CuAlSnSe4 (space group I-4), neutral missing Se atom, Se-rich; r2SCAN; formation enthalpy 2.09 eV
BiInO2 (space group P63/mmc), neutral Bi vacancy, Bi-rich; r2SCAN+rVV10; formation enthalpy 0.61 eV
pyrargyrite (silver thioantimonite) (space group R3c), neutral missing S atom, S-rich; r2SCAN; formation enthalpy 1.55 eV
Ti2NbSi (space group Cmcm), neutral missing Ti atom, Ti-rich; r2SCAN; formation enthalpy 3.25 eV
Ba2InI (space group Cmcm), neutral missing I atom, I-rich; r2SCAN+rVV10; formation enthalpy 3.32 eV
orthorhombic MgGeN2 (space group Pna21), neutral N vacancy, N-rich; r2SCAN; formation enthalpy 3.50 eV
Tl2Cu2GeTe4 (space group Ibam), neutral missing Cu atom, Cu-rich; r2SCAN; formation enthalpy 0.18 eV
NdNiSi2 (space group Cmcm), neutral Ni vacancy, Ni-rich; r2SCAN; formation enthalpy 2.17 eV